Computed values

compound & space group & functional & volume [Å³/atom] \\
\hline
CaPbHf2O6 & Pmm2, orthorhombic & LAK & 14.2 \\
SiGe & Pmma & GGA-PBE & 22.1 \\
CdPbZr2S6 & Pmm2, orthorhombic & PET-MAD-S 1.6 (machine-learned potential) & 26.5 \\
NbMoSi4 & Cmme, orthorhombic & GGA-PBEsol & 13.9 \\